First-principles data

Formula  Space group  Case  Theory  Ionisation energy [eV]
ZnBeSi2P4(102) slab  I-42m  -  r²SCAN  5.68
BaHf4N6  Cmcm  (130) surface  r2SCAN+rVV10  3.34
TiAlLiO4(110) slab  Imma  -  r²SCAN  6.48
AgCN(11-20) slab  R3m  -  r2SCAN+rVV10  6.26
In4CdP4Se(11-20) slab  R3m  -  r2SCAN+rVV10  5.47
AlYO3 perovskite(121) slab  -  -  r²SCAN  6.65
Ba5Sb2O2(100) slab  Ima2  -  r2SCAN+rVV10  2.02
CuAlGeTe4  I-4  (100) surface  r²SCAN  4.74
monazite-type BiAsO4(011) slab  -  -  r²SCAN  7.58
CdC2O4  P21/c  (11-1) surface  r2SCAN+rVV10  7.15
Zn3LiRbO4(010) slab  Cm  -  r²SCAN  4.99
Ag2RbAsS4(010) slab  I222  -  r2SCAN+rVV10  5.02
pyrochlore Mn2Y2O7(211) slab  -  -  r²SCAN  5.20
delafossite CuLaO2(01-12) slab  R-3m  -  r²SCAN  4.11
WCaBa2O6(100) slab  I4/m  -  r²SCAN  5.33
CsO3(10-1) slab  P2_1/c  -  r²SCAN  4.61
TiThO4(100) slab  I4_1/amd  -  r²SCAN  7.05
As2S5(100) slab  P2_1/c  -  r²SCAN  6.18
K2S3(110) slab  Cmc2_1  -  r2SCAN+rVV10  4.02
Sr2CN2F2(01-11) slab  P-3m1  -  r²SCAN  4.77
MnAs2O6(10-12) slab  P-31m  -  r2SCAN+U  6.33
InY3S6(110) slab  Cmc2_1  -  r²SCAN  6.03
TiAl4La4SrO15(001) slab  Pmma  -  r²SCAN  6.52
BeZnSe2(102) slab  I-42d  -  r2SCAN+rVV10  6.12